Simulation summary

According to CCSD(T) with measured sublimation enthalpies, the reaction RuCp2(g) + 10 HCOOH(g) → Ru(s) + 20 CO(g) + 15 H2(g) has a Δ$_{r}$H(298 K) of 13.51 eV.

According to ωB97M-V with measured sublimation enthalpies, the reaction Ir(cod)Cp(g) + 13 NH3(g) → Ir(s) + 13 HCN(g) + 43/2 H2(g) (cod: 1,5-cyclooctadiene) (remark: this method missed its lab check) has a Δ$_{r}$H(298 K) of 23.49 eV.

At the CCSD(T) with measured sublimation enthalpies and rev-vdW-DF2's formation energy of the solid level, the reaction 3 Al(CH3CH(CH2)CH3)3(g) + 4 Ti(CH3)Cl3(g) → Al3Ti(s) + 3 TiCl4(g) + 5/2 CH3CH(CH3)CH3(g) + 13/2 CH3C(CH2)CH3(g) + 4 CH4(g) shows a Δ$_{r}$H(298 K) of -1.33 eV.

At the CCSD(T) with measured sublimation enthalpies level, the reaction 1/2 [RhCl(PF3)2]2(g) + 1/3 AlH3(N(CH3)3)(g) → Rh(s) + 1/3 AlCl3(g) + 1/3 N(CH3)3(g) + 2 PF3(g) + 1/2 H2(g) shows a Δ$_{r}$H(298 K) of -0.08 eV.

According to ωB97M-V with measured sublimation enthalpies and rev-vdW-DF2's formation energy of the solid, the reaction TiCpCl3(g) + 3 AlH3(N(CH3)3)(g) → TiAl(s) + AlCp(g) + AlCl3(g) + 3 N(CH3)3(g) + 9/2 H2(g) (remark: this method missed its lab check) has a Δ$_{r}$H(298 K) of 1.03 eV.

According to CCSD(T) with measured sublimation enthalpies and rev-vdW-DF2's formation energy of the solid, the reaction Ta((CH3)3CN)(N(CH3)2)3(g) + 3 Al(CH3)3(g) → Al3Ta(s) + CH3C(CH2)CH3(g) + 3 CH3NCH2(g) + 4 C2H4(g) + HCN(g) + 7 H2(g) has a Δ$_{r}$H(298 K) of 9.08 eV.

According to CCSD(T) with measured sublimation enthalpies, the reaction Mo((CH3)3CN)2Cl2(g) + 1/5 H2O(g) → Mo(s) + 2 CH3C(CH3)NH(g) + 3/5 CH3CCH(g) + 1/5 CO(g) + 2 HCl(g) has a Δ$_{r}$H(298 K) of 3.19 eV.

According to ωB97M(2) with measured sublimation enthalpies and rev-vdW-DF2's formation energy of the solid, the reaction Ir(CH2CHCH2)(CO)3(g) + 2 Al(CH3)2Cl(g) → IrAl(s) + Al(CH3)Cl2(g) + CH3CHCH2(g) + 3/2 C2H2(g) + 3 CO(g) + 5/2 H2(g) (remark: the same calculation in ωB97M-V missed its lab check) has a Δ$_{r}$H(298 K) of 4.11 eV.

According to CCSD(T) with measured sublimation enthalpies and rev-vdW-DF2's formation energy of the solid, the reaction MoH2Cp2(g) + 4 SiH3Cl(g) → MoSi2(s) + CpH(g) + 2 SiCl2(g) + 5/2 C2H2(g) + 13/2 H2(g) has a Δ$_{r}$H(298 K) of 5.45 eV.

According to CCSD(T) with measured sublimation enthalpies and rev-vdW-DF2's formation energy of the solid, the reaction 3 Mo(C6H6)2(g) + 1/3 Si3H8(g) → Mo3Si(s) + 6 C6H6(g) + 4/3 H2(g) has a Δ$_{r}$H(298 K) of -6.53 eV.

At the ωB97M-V with measured sublimation enthalpies and rev-vdW-DF2's formation energy of the solid level, the reaction 2 CoCp(CO)2(g) + 5 Al(CH3)3(g) + 15/2 H2(g) → Co2Al5(s) + 2 CH3CHCH2(g) + 2 C2H4(g) + 4 CO(g) + 10 CH3(g) + 5 CH4(g) (remark: this method missed its lab check) shows a Δ$_{r}$H(298 K) of 10.10 eV.

According to ωB97M(2) with measured sublimation enthalpies and rev-vdW-DF2's formation energy of the solid, the reaction Co(acac)2(g) + SiHCl3(g) + 2 H2(g) → CoSi(s) + 2 CH3CCH(g) + C2H4(g) + 2 CO(g) + 3 HCl(g) + 2 H2O(g) (acac: acetylacetonate) (remark: the same calculation in ωB97M-V missed its lab check) has a Δ$_{r}$H(298 K) of 6.17 eV.